First-principles data

1. AlNiP [I4/mmm, tetragonal]: WC average DOS within approximately ±0.2 eV of the Fermi level 0.385 states/eV per atom
2. Ca2Pd3Ga [R-3m]: HSE06 average DOS within approximately ±0.2 eV of the Fermi level 0.348 states/eV per atom, modulus of rigidity (Hill average) 35.34 GPa, Hill Young's modulus E_H 93.39 GPa, c11 145.8 GPa, c12 49.95 GPa, c13 56.57 GPa
3. V2Mn [I4/mmm], -1.5% biaxial strain in the (110) plane, other dimensions held: MS-B86bl average DOS within approximately ±0.2 eV of the Fermi level 0.470 states/eV per atom, mean magnitude of the group velocity on the Fermi surface 5.236 10⁵ m/s, strain energy E_s 9.700 meV per atom, average in-plane stress (tensile positive) -8.570 GPa
4. CuAl3 [Pm-3n, cubic]: LAK average DOS within approximately ±0.2 eV of the Fermi level 0.373 states/eV per atom
5. L21 MnFe2Si, biaxially strained by -1.6% in the (110) plane: LDA average DOS within approximately ±0.2 eV of the Fermi level 0.991 states/eV per atom, mean magnitude of the group velocity on the Fermi surface 1.363 10⁵ m/s, spin polarisation in the vicinity of the Fermi level 95.50 %, max. atomic spin moment m_s 2.238 Bohr magnetons
6. SrNiZnAl2 [I4mm, tetragonal]: PBEsol average DOS within approximately ±0.2 eV of the Fermi level 0.617 states/eV per atom, modulus of rigidity (Hill average) 32.93 GPa, Hill Young's modulus E_H 85.45 GPa, c11 101.5 GPa, c12 48.62 GPa, c13 57.75 GPa
7. Ti2O [P42/mnm]: HSE06 average DOS within approximately ±0.2 eV of the Fermi level 0.421 states/eV per atom
8. MgPt6Ag [Fm-3m, cubic]: WC (remark: doubtful) average DOS within approximately ±0.2 eV of the Fermi level 0.845 states/eV per atom
9. Nb2BP [P6_3/mmc, hexagonal]: HISS average DOS within approximately ±0.2 eV of the Fermi level 0.209 states/eV per atom, modulus of rigidity (Hill average) 165.5 GPa, Hill Young's modulus E_H 402.6 GPa, c11 393.0 GPa, c12 131.6 GPa, c13 157.8 GPa
10. CSi7 [R3, rhombohedral]: LDA (remark: doubtful: the cells may differ in a second way, such as a distortion that only some of them made, so their differences needn't come from the stated change) average DOS within approximately ±0.2 eV of the Fermi level 0.194 states/eV per atom
11. ScCo2Al [Fm-3m, cubic]: v2-sregTM average DOS within approximately ±0.2 eV of the Fermi level 0.139 states/eV per atom
12. ordered Sr1.5Ca0.5Li [P4/mmm, tetragonal], lattice parameters set to Sr3CaZn2 values: WC average DOS within approximately ±0.2 eV of the Fermi level 1.003 states/eV per atom
13. HfZrSe2Te2 [P-3m1], -1% biaxial strain in the (0001) plane: HSE12 average DOS within approximately ±0.2 eV of the Fermi level 0.145 states/eV per atom
14. Hf2VW [Fm-3m, cubic], lattice parameters set to Nb2VW values: HSE06 average DOS within approximately ±0.2 eV of the Fermi level 0.771 states/eV per atom, spin polarisation in the vicinity of the Fermi level 12.78 %, max. atomic spin moment m_s 2.480 Bohr magnetons
15. TiPdTe4 [P-3m1, trigonal]: r²SCAN (remark: doubtful: the average over energy may be far from the value at the Fermi level itself, and can even change the other way) average DOS within approximately ±0.2 eV of the Fermi level 0.490 states/eV per atom
16. In3NPAs [P3m1, trigonal], external pressure of 1 GPa: PBEsol average DOS within approximately ±0.2 eV of the Fermi level 0.121 states/eV per atom
17. PdIn [Pm-3m], -0.8% uniaxial strain along [110]: WC average DOS within approximately ±0.2 eV of the Fermi level 0.363 states/eV per atom, mean magnitude of the group velocity on the Fermi surface 9.673 10⁵ m/s
18. CaLiSn [I4/mmm, tetragonal], lattice parameters set to CaLiBi values: PBEsol (remark: doubtful) average DOS within approximately ±0.2 eV of the Fermi level 0.734 states/eV per atom
19. HfMoPt4 [Pmmm, orthorhombic]: HISS average DOS within approximately ±0.2 eV of the Fermi level 0.367 states/eV per atom
20. ZrWSeTe3 [P3m1, trigonal]: rev-vdW-DF2 average DOS within approximately ±0.2 eV of the Fermi level 0.284 states/eV per atom
21. La2GaNiB2N2 [P-4m2, tetragonal]: LDA average DOS within approximately ±0.2 eV of the Fermi level 0.325 states/eV per atom
22. Ga3NAs2 [P3m1, trigonal]: r²SCAN average DOS within approximately ±0.2 eV of the Fermi level 0.081 states/eV per atom
23. ScIr3Al2 [P4/mmm]: vdW-DF-C09 average DOS within approximately ±0.2 eV of the Fermi level 0.267 states/eV per atom
24. MoPt3 [I4/mmm, tetragonal]: HSE06 average DOS within approximately ±0.2 eV of the Fermi level 0.537 states/eV per atom, mean magnitude of the group velocity on the Fermi surface 5.816 10⁵ m/s